Within PBE, neutral $\mathrm{V_{In}}$ (6-fold site) in Ni$_{2}$In$_{3}$ [P$\bar{3}$m1, trigonal] (Ni-rich case, periodic cell with 30 atoms) (remark: doubtful: it includes the strain energy of another functional's geometry) is found to have a formation energy of 1.18 eV.

A neutral Cu vacancy in AlCu2InO4 [P-3m1] (32-atom cell, from the pure elements) was studied in r²SCAN (remark: doubtful: it includes the strain energy of another functional's geometry), where its formation energy equals 1.24 eV.

Neutral $\mathrm{V_{Sc}}$ (site 3 of 3) in YSc$_{3}$InN$_{5}$ [Imm2, orthorhombic] (30-atom supercell, referenced to the pure elements) was studied in SevenNet-l3i5+D3(BJ) (machine-learned potential), where its formation energy equals 7.47 eV.

Within PBEsol, neutral $\mathrm{N_{i}}$ in YSc$_{4}$N$_{5}$ [R$\bar{3}$m, rhombohedral] (30-atom supercell, referenced to the pure elements) is found to have a formation energy of 2.90 eV.